Computed values

Within r2SCAN, Mg2RhAg [P4/mmm] is found to have an E_form of -0.4 eV/atom.
Within r2SCAN, VFe5Ni6 [C2/m] is found to have an E_form of -0.1 eV/atom.